DFT results

formula  space group  case  theory  remark  result
HfRhGe  P31m  -  r2SCAN meta-GGA  -  mean density of states in a window of roughly ±0.4 eV centred on E<sub>F</sub> 0.529 states/eV per atom
BaPbI  -  neutral lead vacancy (V<sub>Pb</sub>) in a sheet, 24-atom cell  SOGGA  doubtful  net spin magnetisation per cell 0.499 Bohr magnetons; largest local spin magnetic moment μ<sub>spin</sub> 0.017 Bohr magnetons
Pd<sub>2</sub>NiGe<sub>4</sub>  R-3m  (10-11)-oriented surface, 9.9 Å film  MGGAC  -  electron work function 4.91 eV
Cs<sub>2</sub>AgAuCl<sub>5</sub>F  Fmm2  -  r2SCAN meta-GGA  -  directionally averaged hole effective mass (harmonic mean) 0.547 m_0; ΔE<sub>mix</sub> vs. I4/mmm Cs<sub>2</sub>AgAuF<sub>6</sub> and I4/mmm Cs<sub>2</sub>AgAuCl<sub>6</sub> 11.00 meV per atom
Au5Ag  Cmmm  (010) surface, 12.4 Å film  HSE06 hybrid DFT  -  calculated band gap 0.00 eV
Sc<sub>3</sub>Co<sub>2</sub>Ga  P4/mmm  -  HSE06 hybrid DFT  -  mean density of states in a window of roughly ±0.4 eV centred on E<sub>F</sub> 0.352 states/eV per atom; spin polarization ratio near the Fermi energy 25.02 %; largest local spin magnetic moment μ<sub>spin</sub> 1.652 Bohr magnetons
TlCuZrSe3  Cmcm  neutral Se vacancy (4-fold site), 36-atom cell  SG4  -  calculated largest energy gap near the Fermi level 0.654 eV; calculated energy separation between the highest filled and lowest empty states 0.654 eV
MgVI<sub>4</sub>  -  freestanding sheet  r2SCAN meta-GGA  -  E<sub>vac</sub> − E<sub>VBM</sub> 5.38 eV
Sc<sub>2</sub>FeAu  P4/mmm  neutral gold-on-iron antisite defect (Au<sub>Fe</sub>), 32-atom cell, from the pure elements  GGA-PBEsol  -  defect formation enthalpy ΔH<sub>f</sub> -0.84 eV
SnGe2STe2  Pm  Li substituting for Sn (next to 3 S and 3 Te), 1 in 4  r2SCAN meta-GGA  -  lattice parameter a 7.958 Å; lattice parameter b 4.078 Å; lattice parameter c 10.13 Å; relative variation of the volume per atom -4.297 %
Ba<sub>2</sub>CaS<sub>3</sub>  P-3m1  antimony substituting for sulfur (Sb<sub>S</sub>) (next to 3 Ba and 3 Ca), 1 in 12  B3LYP  -  calculated energy separation between the highest filled and lowest empty states 1.156 eV; net spin magnetisation per cell 1 Bohr magnetons; largest local spin magnetic moment μ<sub>spin</sub> 0.462 Bohr magnetons
Cs2Ca2H2Cl3F  Fmmm  -  MS0  -  effective mass of electrons 0.66 m_0
cubic palladium diselenide  -  lead substituting for palladium (Pb<sub>Pd</sub>), 1 in 8  HSE06 hybrid DFT  -  mean density of states in a window of roughly ±0.4 eV centred on E<sub>F</sub> 0.425 states/eV per atom
orthorhombic TlO<sub>4</sub>Cl  Pnma  (001)-oriented surface, 11.2 Å film  HSE06 hybrid DFT  -  calculated lowest direct bandgap 6.308 eV
LuVO<sub>3</sub> perovskite  -  (100)-oriented surface, 11.1 Å film  HSEsol  doubtful: the result may have an error that comes from the set-up or the analysis  largest local spin magnetic moment μ<sub>spin</sub> 1.614 Bohr magnetons
indium(III) phosphide  -  ruthenium substituting for indium (Ru<sub>In</sub>), 1 in 16  TM  doubtful: it includes the strain energy of another functional's geometry  ΔE<sub>sub</sub> 1.87 eV
ZrNb<sub>3</sub>Al<sub>2</sub>C<sub>2</sub>  P3m1  -  GGA-PBEsol  -  elastic stiffness c33 283.6 GPa; elastic stiffness c44 130.5 GPa; polycrystalline Poisson's ratio ν (Hill average) 0.225; longitudinal sound speed in the polycrystalline material 7.167 km s⁻¹; S-wave velocity of the polycrystalline material 4.272 km s⁻¹; Debye temperature (elastic) 571.9 K
V<sub>6</sub>MoAl  Pm-3  tin substituting for aluminum (Sn<sub>Al</sub>), 1 in 4  rev-vdW-DF2  -  mean density of states in a window of roughly ±0.4 eV centred on E<sub>F</sub> 1.071 states/eV per atom
cadmium diphosphate  P-1  neutral oxygen vacancy (V<sub>O</sub>) (site 1 of 7), 44-atom cell, from the pure elements  SevenNet-l3i5 (machine-learned potential)  -  defect formation enthalpy ΔH<sub>f</sub> 3.98 eV
Sr4Mg3Ag  P4/mmm  (110) surface, 14.3 Å film  vdW-DF3-opt2  -  electron work function 3.03 eV
Ag7Cu2  R-3  -  r2SCAN+SOC  doubtful  mean density of states in a window of roughly ±0.4 eV centred on E<sub>F</sub> 0.235 states/eV per atom
RhCo  P4/mmm  -  HISS  -  calculated band gap 0.00 eV
Y3Pt2Si3  Cmcm  -  GGA-PBEsol  -  mean density of states in a window of roughly ±0.4 eV centred on E<sub>F</sub> 0.432 states/eV per atom
Li<sub>2</sub>MnTeO<sub>6</sub>  R3  vanadium substituting for tellurium, 1 in 4  GGA-PBEsol  -  net spin magnetisation per cell 11 Bohr magnetons; largest local spin magnetic moment μ<sub>spin</sub> 2.436 Bohr magnetons